First-principles data

vapor-phase ligand metathesis of B(CH3)3 with SiH2Cl2 giving BCl(CH3)2 and SiH2ClCH3 by PW6B95-D3(BJ)//ωB97X-D3(BJ) (remark: not checked against measurements) => H(TS) − H(separated reactants) at 298 K on the singlet (S = 0) surface 152.0 kJ mol⁻¹
fragmentation of an isolated C2H3Cl molecule into CHCl⁻ and CH2 upon electron attachment, parent molecule: chloroethylene by PBE0-D3(BJ)//ωB97X-D3(BJ) (remark: not checked against measurements) => thermochemical reaction threshold ΔE(0 K) 5.73 eV
dissociation step *CCHCHCCHC → *CHCCHCHC + *C on the (10-11) facet of Ru by harmonic transition-state theory on RPBE//rev-vdW-DF2 (remark: the barrier may be too low, as DFT didn't follow the whole path) => 200 °C forward rate constant, log10(k/s⁻¹) 0.0, 300 °C forward rate constant, log10(k/s⁻¹) 2.4, 400 °C forward rate constant, log10(k/s⁻¹) 4.1, log10 of the reverse reaction rate per site in s⁻¹ at unit coverages and 300 °C 1.4
gaseous NiCp2 by ωB97X-D3(BJ) => dipole moment μ 0.00 D
reaction Rh(C2H4)2(acac)* → Rh(CH3C(O)CHC(CH2)O)(C2H4)2* + H* on Rh(111) precovered with 23.5 B per nm², 1.57 nm² cell, acac: acetylacetonate by harmonic transition-state theory on rev-vdW-DF2 (remark: this method missed its lab check on clean surfaces' barriers; an adsorbed state may be short-lived; the layer has a lower arrangement that the search missed; the search may have missed a lower arrangement of the layer) => 200 °C forward rate constant, log10(k/s⁻¹) 0.6, 300 °C forward rate constant, log10(k/s⁻¹) 2.7, 400 °C forward rate constant, log10(k/s⁻¹) 4.1
hexagonal wurtzite Al0.67Sc0.33N with 8.33% anion-site P doping, stress-free, Al32Sc16P4N44 SQS supercell, one configuration, monodomain by DFT-LDA (remark: the same calculation in r2SCAN+rVV10 missed its lab check) => d33 15.4 pm/V, d31 -5.7 pm/V, d15 -2.9 pm/V, d33,f with in-plane substrate clamping, along c 9.30 pm/V
the coincidence interface of Cu(111) with Ta-terminated rock-salt TaN(111), matched at 13:9 surface cells, rotated by 13.9°, TaN strained by -2.3% and -2.3% by r2SCAN+rVV10 (remark: not checked against measurements; an idealized interface; the partner has distorted) => work of cleaving inside the Cu, leaving its interfacial layer attached 3.52 J/m2
vacancy–hydrogen complex with two H in one V_O in low-density amorphous InGaZnO4 (4.75 g/cm³) by r2SCAN meta-GGA (remark: a learned potential made the glass; not checked against measurements) => reaction energy per H for filling the vacancy with H from H2(g), standard deviation over sites (q = 0 empty, q = 0 filled, EF at CBM) 0.21 eV, reaction energy per H for filling the vacancy with H from H2(g), standard deviation over sites (q = +2 empty, q = 0 filled, EF at CBM) 0.35 eV
zinc-blende Ge0.5Si0.5, Ni at the Si position, ordered cell, neutral defect by GGA-PBEsol (remark: rough, as its electronic state depends on the k-points; the force constants are rough; sensitive to a small gap between the defect's levels) => on-site IFC of Ni (softest axis) 9.1 eV/Å², Ni self-force constant in the principal direction of intermediate stiffness 9.2 eV/Å², on-site force constant of Ni along the stiffest direction 14.8 eV/Å²
rhombohedral Sb2Te3 (R-3m), interstitial C by DD-RSH-CAM => shortest C–Te bond length, q = -2 2.11 Å
hydrogenated amorphous carbon (a-C:H, 36 at.% H, C96H54 cell), one CO molecule, single-cell bottleneck, center-to-nearest-atom distance 1.78 Å in the pristine glass, closest approach 1.85 Å between C and H, evaluated at the transition state by r2SCAN+rVV10 (remark: the glass is a bond-switching model; for the intact gas, which may also react with the glass; a lower path may be missing) => atoms-in-molecules (AIM) net molecular charge -0.09 e, intramolecular bond length 1.146 Å, maximum atomic displacement of the glass 0.38 Å, glass strain energy 0.29 eV
amorphous indium-zinc oxide (1:2 In:Zn), In atom (bonded to 4 O and 1 H; to 5 O without the defect; 1.93 Å from the defect) at an O vacancy holding one H (charge +1; as H on metal; the missing O was bonded to 4 In; nearest metals In at 1.9 Å, In at 2.2 Å, In at 2.5 Å, Zn at 2.9 Å and In at 2.9 Å) by LAK on r2SCAN geometries (remark: such values missed their lab check, which had only other elements; a learned potential made the glass) => ¹¹⁵In NQCC (C_Q) 276 MHz